In<sub>5</sub>GaAs<sub>6</sub> (space group #157) was studied in optB88-vdW (remark: doubtful: it includes the strain energy of another functional's geometry), where its mixing enthalpy with respect to P63mc InAs and P63mc GaAs equals 4.821 meV per atom.